crystal & symmetry & method & result & measured \\
\hline
majindeite (Mg2Mo3O8) & - & HSE06 & theoretical least direct gap 3.04 eV; density 5.46 g/cm³ & - \\
rhombohedral MnGa4As4Se & R3m, No. 160 & HSE06 & theoretical least direct gap 1.15 eV; density 5.04 g/cm³; energy above competing phases 33 meV/atom & - \\
monoclinic CsTaO3 & P2_1/c, No. 14 & HSE06 & theoretical least direct gap 5.85 eV; theoretical band gap with spin-orbit coupling 5.82 eV; density 6.23 g/cm³; energy above competing phases 4 meV/atom & - \\
monoclinic Ba2Te7O16 & Cm, No. 8 & HSE06 & theoretical least direct gap 4.20 eV; theoretical band gap with spin-orbit coupling 4.08 eV & - \\
orthorhombic Mg2TaN3 & Cmc2_1, No. 36 & HSEsol & theoretical least direct gap 4.38 eV; density 5.81 g/cm³; energy above competing phases 98 meV/atom & - \\
CdInAlTe4 & I-4 & HSE06 & theoretical least direct gap 2.14 eV; theoretical band gap with spin-orbit coupling 1.84 eV & - \\
GeSb4Te6I2 & C2221 & HSE06 & theoretical least direct gap 0.63 eV; theoretical band gap with spin-orbit coupling 0.50 eV & - \\
triclinic ordered ReSe0.5S1.5 & P-1, No. 2 & HSE06 & theoretical least direct gap 1.46 eV & - \\
ZrSn2O6 & Pmn21 & HSE06 & theoretical least direct gap 3.41 eV; theoretical band gap with spin-orbit coupling 3.41 eV & - \\
orthorhombic ZnCoRhO4 & Imma, No. 74 & HSE06 & theoretical least direct gap 2.55 eV & - \\
chalcopyrite ZnSiAs2 & I-42d & HSE06 & theoretical least direct gap 1.79 eV; theoretical band gap with spin-orbit coupling 1.72 eV; density 4.66 g/cm³; energy above competing phases -92 meV/atom & smallest direct gap = 2.13 eV (chalcopyrite, 298 K), band gap = 1.74 eV (chalcopyrite, 300 K), density = 4.7 g/cm³ (chalcopyrite) \\
Sn(TeO3)2 & P21/c & HSE06 & theoretical least direct gap 4.98 eV & - \\
monoclinic Cs2ZnHfTe4 & C2/c, No. 15 & HSE06 & theoretical least direct gap 2.13 eV; theoretical band gap with spin-orbit coupling 2.00 eV & - \\
CsHgScSe3 & P3m1 & HSEsol & theoretical least direct gap 1.79 eV; theoretical band gap with spin-orbit coupling 1.65 eV; density 5.98 g/cm³; energy above competing phases 68 meV/atom & - \\
tetragonal CsTl4InAl4Ge5O20 & P-4, No. 81 & HSE06 & theoretical least direct gap 4.77 eV; density 4.58 g/cm³; energy above competing phases 15 meV/atom & - \\
trigonal BiCuSn3Se5 & P3m1, No. 156 & HSE06 & theoretical least direct gap 0.20 eV; density 6.45 g/cm³ & - \\